DFT results

Q: What does r²SCAN+rVV10 give for Ti3N2P2 (P21/m, #11)?
A: The average DOS within approximately ±0.4 eV of the Fermi level is 0.172 states/eV per atom.

Task: estimate the LAK result for Nb5Hf3N8 (Fmm2, #42) (+3% biaxial strain in the (001) plane) (remark: doubtful: the average over energy may be far from the value at the Fermi level itself, and can even change the other way).
Answer: average DOS within approximately ±0.4 eV of the Fermi level 0.327 states/eV per atom

Task: estimate the AM05 result for Pd6GeSi5 (Pmm2, #25) (on the lattice of Ni6GeSi5).
Answer: average DOS within approximately ±0.4 eV of the Fermi level 0.207 states/eV per atom

Q: What does WC give for MnCoNi2 (Pmmm) (-3% uniaxial strain along [001])?
A: The average DOS within approximately ±0.4 eV of the Fermi level is 1.296 states/eV per atom and the highest spin magnetic moment among all atomic sites is 2.850 Bohr magnetons.